Simulation summary

DFT-r2SCAN gives magnesium cadmium zinc telluride (MgCdZn₂Te₄) (R3m) a me* of 0.12 m_0. PBEsol+SOC predicts that WNi4Al3 (I4/mmm) has an electronic density of states near the Fermi level (within about 0.2 eV) of 0.525 states/eV per atom.